Q: What does DD-PBE0 on HSE06 geometries give for La on Zr's site in HfZrO4 [Pc] (polar orthorhombic phase, Hf and Zr in alternate (001) planes, charge 0, spin 1/2, about C1 symmetry) (remark: a lower, rearranged state exists)?
A: The summed spin population Σρ(Hf) is 0.00 electrons, the summed spin population Σρ(La) is 0.03 electrons, the summed spin population Σρ(O) is 0.99 electrons and the summed spin population Σρ(Zr) is -0.02 electrons.

Q: What does scalar-relativistic Hartree-Fock give for the copper–antimony neutral-atom pair in isolation (lowest electronic state found, classical scattering by the repulsive part of the potential, by centre-of-mass energy) (remark: not checked against measurements)?
A: The diffusion cross section at 100 eV is 4.40 Å², the diffusion cross section at 300 eV is 2.84 Å², the diffusion cross section at 1000 eV is 1.55 Å² and the diffusion cross section at 3000 eV is 0.817 Å².

Q: What does PBEsol ΔSCF on r2SCAN+rVV10 geometries give for a surface O atom (bonded to H and 2 Zr; donating an H bond to O; 1.0 Å below the surface's top heavy atom; one of 3 alike) of ZrO2(-111) (monoclinic, hydroxylated, 2.3 terminal OH + 2.3 bridging OH + 2.3 H2O per nm²) (remark: its lab check passed, but had no case like this)?
A: The vacuum-referenced O 1s core-level binding energy calibrated against one experimental peak is 536.10 eV and the O 1s core-level shift with respect to the substrate line is 1.45 eV.

Q: What does DFT-r2SCAN give for tantalum [Im-3m] (under a constant hydrostatic pressure of 4 GPa, in tension along [100], other stresses relaxed, stress and strain counted from the hydrostatic state)?
A: The lateral strain ε_lat parallel to [010] at 15% axial extension is -5.0 %, the lateral strain ε_lat parallel to [010] at 16.5% axial extension is -5.4 %, the lateral strain ε_lat parallel to [010] at 17.5% axial extension is -5.8 %, the lateral strain ε_lat parallel to [010] at 18.1% axial extension is -6.0 %, the lateral strain ε_lat parallel to [010] at 18.8% axial extension is -6.2 % and the lateral strain ε_lat parallel to [010] at 20% axial extension is -6.7 %.

Q: What does r2SCAN ΔSCF give for a vacancy of O in InGaZnO4 [P2/m] (Ga and Zn ordered in rows, charge 0, on the O site with 2 Ga at 1.88 to 2.15 Å and 2 Zn at 1.97 Å, atom: Zn with 4 O at 2.01 to 2.28 Å, 1.7 Å from the defect) (remark: such values missed their lab check, which had only other elements)?
A: The ΔBE(Zn 2p) vs. defect-free bulk is 0.18 eV, the initial-state contribution to the Zn 2p core-level shift relative to the perfect crystal is 0.80 eV and the final-state term of the Zn 2p CLS (referenced to the defect-free bulk) is -0.62 eV.

Q: What does CCSD(T)//ωB97X-D3(BJ) give for the gas-phase dissociation InEt → In + C2H5 (remark: not checked against measurements)?
A: The ΔE_diss(0 K) is 1.96 eV.

Q: What does DFT-HSE06 give for Sc substituting for Hf in monoclinic hafnium oxide [P21/c] (net spin 1 μB at charge 0 and 0 μB at charge -1) (remark: the same atoms are lower as another defect; such values missed their lab check)?
A: The ħΩ (charge 0, 0/-1 configuration coordinate) is 28 meV, the E_rel (q = -1, from the q = 0 geometry) is 1.27 eV, the Huang–Rhys factor S for relaxation in charge state -1 from the geometry of charge state 0 is 35, the ħΩ (charge -1, 0/-1 configuration coordinate) is 32 meV and the emission linewidth at 0 K for electron capture by the 0 charge state is 0.55 eV.

Task: estimate the DFT-r2SCAN result for an O atom (bonded to 1 In and 3 Zn; 3.86 Å from the defect) at interstitial H (charge -1; as H on metal; nearest metals Zn at 1.7 Å, Zn at 1.8 Å, Zn at 2.4 Å, Zn at 2.6 Å and Zn at 2.6 Å) in amorphous In-Ga-Zn oxide (In:Ga:Zn = 1:1:4) (remark: not checked against measurements; a learned potential made the glass; usually not the lowest form at this charge; without the cell's charged background, about 0.2 eV higher per unit of positive charge; with the core hole its sign may differ).
Answer: O 1s binding energy shift without final-state effects, relative to the O average in the defect-free film 0.14 eV and O 1s binding energy shift in the initial-state approximation, relative to the same atom without the defect 0.03 eV

Task: estimate the scalar-relativistic CCSD(T) result for an isolated pair of neutral Na and Pd atoms (lowest electronic state found, relative to the separate atoms) (remark: not checked against measurements; less sure, as one determinant describes the pair poorly).
Answer: interaction energy at a separation of 0.7 Å 331.5 eV

Task: estimate the DFT-r2SCAN result for an O atom (bonded to 1 In, 1 Ga and 2 Zn; 2.85 Å from the defect) at an O vacancy (charge 0; the missing O was bonded to 3 In and 1 Ga; nearest metals Ga at 1.6 Å, In at 1.8 Å, In at 2.4 Å, In at 2.7 Å and In at 3.4 Å) in a-InGaZnO (In:Ga:Zn = 3:1:1) (remark: not checked against measurements; a learned potential made the glass; with the core hole its sign may differ).
Answer: O 1s binding energy shift without final-state effects, relative to the O average in the defect-free film -0.15 eV and O 1s binding energy shift in the initial-state approximation, relative to the same atom without the defect -0.14 eV

Task: estimate the r2SCAN+rVV10 result for HBr adsorbed on fluorinated α-Al2O3(0001), with 15.3 bridging F per nm² (coverage 0.73 per nm², intact).
Answer: surface deformation energy 0.00 eV, deformation energy of the adsorbate 0.00 eV, interaction energy (E_int) of the distorted fragments, adsorbate and surface -0.16 eV, non-local van der Waals contribution to the adsorption energy -0.10 eV, ΔZPVE upon adsorption 0.02 eV and highest-frequency harmonic mode of the adsorbate 2634 1/cm

Q: What does rev-vdW-DF2 give for one Si atom filling a monovacancy 4.7 Å beneath the Al(111) surface?
A: The h_Si above the clean-surface top atomic plane is -4.62 angstrom, the off-center displacement of Si is 0.08 angstrom, the distance from the silicon atom to its nearest aluminum neighbor is 2.74 angstrom, the QTAIM charge of Si is -1.29 e and the largest host-lattice atomic displacement u_max is 0.05 angstrom.

Task: estimate the r2SCAN with a full core hole result for an O atom (neighbours In at 2.04 Å (which has 5 O), In at 2.07 Å (5 O), In at 2.16 Å (5 O); 2.89 Å from the defect) at an O vacancy (charge 0; the missing O was bonded to 4 In; nearest metals In at 1.6 Å, In at 2.1 Å, In at 2.1 Å and In at 2.7 Å) in a-In2O3 (1 eV broadening, energy scale calibrated to ZnO's measured peak) (remark: not checked against measurements; a learned potential made the glass; it may ionize in a larger cell).
Answer: O K-edge σ_abs at peak 1 of 3 1.02 Mb, O K-edge absorption cross section at the 2nd of 3 peaks 0.67 Mb and O K-edge XANES peak cross-section (peak 3 of 3) 0.40 Mb

Task: estimate the ωB97M-V/C-PCM//B3LYP-D4 result for the aqueous cleavage of the Si-O bond of Si(CH3)3-OSi(OH)3 (a cluster model of a silylated oxide or low-k film) by F⁻ with NH4⁺ (3 further explicit waters, etchant at 1 mol/L, its parts already together, associative path) (remark: this method missed its lab check).
Answer: free energy of activation ΔG_act (25 °C, max. rise from reactants or any prior minimum) 89.2 kJ mol⁻¹ and lg(k/s⁻¹) per bond from Eyring theory at 25 °C and c(preassociated etchant) = 1 mol/L -2.8

Task: estimate the ωB97M(2) with measured sublimation enthalpies result for the reaction Ir(EtCp)(chd)(g) + 13/2 N2H4(g) → Ir(s) + 13 HCN(g) + 15 H2(g) (chd: 1,3-cyclohexadiene) (remark: the same calculation in ωB97M-V missed its lab check).
Answer: ΔH_rxn(298 K) 10.63 eV

Q: What does rev-vdW-DF2 give for the reaction 3 Ir(CH2CHCH2)3(g) + 5 SiH3N(CH3)2(g) → Ir3Si5(s) + 32/3 CH3CHCH2(g) + 5 HCN(g) + 21/2 H2(g) (remark: this method missed its lab check, putting depositions too far uphill)?
A: The ZPE-uncorrected reaction energy (electronic energies only) is 0.07 eV, the free energy change of the reaction at 200 °C, 1 bar of each gas is -14.17 eV, the free energy change of the reaction at 300 °C, 1 bar of each gas is -16.79 eV and the free energy change of the reaction at 400 °C, 1 bar of each gas is -19.40 eV.

Q: What does scalar-relativistic ωB97M-V give for an isolated pair of neutral N and Fe atoms (lowest electronic state found, head-on collision, by centre-of-mass energy) (remark: not checked against measurements)?
A: The distance of closest approach at 1000 eV is 0.3562 angstrom and the distance of closest approach at 3000 eV is 0.2212 angstrom.

Q: What does DFT-r2SCAN give for a Ga atom (with a share of the trapped electrons; neighbours O at 1.86, 1.95 and 1.96 Å; H at 1.90 Å; nearest metal Ga at 2.48 Å; 1.52 Å from the defect) at an O vacancy holding one H (charge -1; as H on metal; the missing O was bonded to 3 Ga; nearest metals Ga at 1.5 Å, Ga at 1.7 Å, Ga at 2.1 Å, Ga at 3.2 Å and Ga at 3.4 Å) in a-Ga-Zn-O (cation ratio Ga:Zn = 5:1) (remark: such values missed their lab check; a learned potential made the glass; metals trap two of the electrons, and in HSE06 such forms are almost never as stable as charge +1; the sign means little, as η is near 1)?
A: The quadrupole interaction constant C_Q of the ⁷¹Ga nucleus is 23.2 MHz and the EFG asymmetry parameter η is 0.87.

Q: What does ωB97M-V//r2SCAN+rVV10 with a CCSD(T) cluster correction give for the reaction SiHCl3(g) + H* → SiHCl2* + HCl(g) (exchange with a surface group; the two bonds swap partners) at a surface Si atom on hydrogen-covered silicon (110) surface (1.25 nm² cell) (remark: not checked against measurements)?
A: The activation energy with respect to the adsorbed reactant is 2.81 eV, the relative energy of the transition state (zero = separated reactants) is 2.49 eV, the Eb,rev referenced to the adsorbed products is 1.96 eV and the overall activation energy, largest rise from any state to a later one, with desorption included is 2.81 eV.

Q: What does DD-RSH-CAM give for B substituting for Sn in rutile tin dioxide [P42/mnm] (remark: the host's gap may be too wide; this method missed its lab check)?
A: The (3+/2+) thermodynamic transition level above the valence band edge is 1.58 eV, the (3+/2+) thermodynamic transition level below the conduction band edge is 2.56 eV, the (2+/0) thermodynamic transition level above the valence band edge is 2.13 eV, the (2+/0) thermodynamic transition level below the conduction band edge is 2.01 eV, the (0/-) thermodynamic transition level above the valence band edge is 2.68 eV and the (0/-) thermodynamic transition level below the conduction band edge is 1.47 eV.

Q: What does DFT (LDA) give for a (001) MgO/BeO superlattice in the rock-salt structure (5 and 1 cation planes in turn, stress-free) (remark: not checked against measurements)?
A: The E − [0.833 E(rs-MgO) + 0.167 E(wz-BeO)] is 200.3 meV per formula unit.

Task: estimate the B2GP-PLYP-D3(BJ)//ωB97X-D3(BJ) result for cleavage of the SnF–Cl bond in gas-phase SnFCl (remark: not checked against measurements).
Answer: ΔE_diss(0 K) 4.02 eV

Task: estimate the DFT-HSE06 result for F substituting for O paired with the H interstitial in hexagonal germanium dioxide (in its lowest form at each charge) (remark: the pair may not be bound; not checked against measurements).
Answer: change in charged-state formation energy at EF = VBM, q = +2, hydrostatic ΔV/V = -1.5% -9 meV, change in charged-state formation energy at EF = VBM, q = +2, hydrostatic ΔV/V = +1.5% 8 meV, ΔE_form (-2% biaxial strain, (001) plane, q = +2, EF at VBM) -17 meV, formation energy at -1% strain under [100] uniaxial stress relative to the unstrained crystal, charge state +2, energetically most favourable orientation, Fermi level at the valence band maximum -42 meV and formation energy at +1% strain under [100] uniaxial stress relative to the unstrained crystal, charge state +2, energetically most favourable orientation, Fermi level at the valence band maximum -22 meV

Q: What does ωB97X-D3(BJ) give for gaseous BClBr2⁺ (doublet, cation of: dibromochloroborane)?
A: The net atomic charge of boron in the Hirshfeld scheme is 0.19 e, the net atomic charge of chlorine in the Hirshfeld scheme is 0.13 e, the Hirshfeld atomic charge of each Br is 0.34 e, the integrated spin density on the B atom (Hirshfeld partitioning) is 0.02, the integrated spin density on the Cl atom (Hirshfeld partitioning) is 0.00 and the Hirshfeld spin on each Br is 0.49.